TaNi2Te3, free-standing 2D crystal / v2-sregTM / electron work function: 4.6 eV